First-principles data

[HSE06 ΔSCF on r2SCAN geometries] InGaZnO4 in the amorphous phase, O atom (neighbours Ga at 1.83 Å (which has 4 O), In at 2.12 Å (5 O), In at 2.15 Å (5 O); 4.0 Å from the defect) at an O vacancy holding one H (charge +1; as H on metal; the missing O was bonded to 3 In; nearest metals In at 2.0 Å, In at 2.1 Å, In at 2.3 Å, Zn at 3.1 Å and In at 3.1 Å) (remark: not checked against measurements; a learned potential made the glass; without the cell's charged background, about 0.2 eV higher per unit of positive charge): O 1s core-level shift (CLS) from the mean O binding energy in the pristine film = -0.14 eV